LaZnAsN (R3m)
functional: PET-OMat-S (machine-learned potential)
volume: 21.0 Å³ per atom

ScAl4N5 (Immm)
functional: r²SCAN
volume: 8.9 Å³ per atom

SrInClBr2 (P2_1/m, No. 11)
functional: HSE
volume: 35.6 Å³ per atom

Ba8S7O (P-3m1, No. 164)
functional: r²SCAN
volume: 31.1 Å³ per atom

Ir2SnPb (Amm2, No. 38)
functional: r²SCAN
volume: 20.3 Å³ per atom

La3Cu4In4 (I-43m, No. 217)
functional: PET-OMat-S (machine-learned potential)
volume: 23.4 Å³ per atom

Ag2ClBr (Fmm2)
functional: r²SCAN
volume: 31.4 Å³ per atom

MnRhIrSi (F-43m)
functional: GGA-PBEsol
volume: 13.1 Å³ per atom

AgSn4Se5 (I4/m, No. 87)
functional: PET-OMAD-S (machine-learned potential)
volume: 24.6 Å³ per atom

BeHg3Te2S2 (Amm2)
functional: GGA-PBEsol
volume: 26.5 Å³ per atom

Al2AsP (P4/mmm, No. 123)
functional: GGA-PBEsol
volume: 17.0 Å³ per atom

Sn4GeS5Se5 (Cm, No. 8)
functional: HSE06+D3
volume: 24.3 Å³ per atom

KInGe2O6 (C2/c, No. 15)
functional: GGA-PBEsol
volume: 13.4 Å³ per atom

K2SnBr4 (C2/m, No. 12)
functional: r²SCAN
volume: 35.3 Å³ per atom

CsRb2Cr3Se6 (Cm)
functional: GGA-PBEsol
volume: 24.3 Å³ per atom

MgCdCoAs2O8 (P1, No. 1)
functional: GGA-PBEsol
volume: 12.7 Å³ per atom